We ran PBEsol on Ti6Co5Ir [Immm] (+1% uniaxial strain along [010]) and found that its atomic volume is 13 Å³ per atom.
When Cs2NiBrCl5 [I4mm] (+1.2% biaxial strain in the (001) plane) is calculated with r²SCAN, the strain energy is 0.288 meV atom⁻¹ and the avg. in-plane stress (+ = tension) is 0.224 GPa.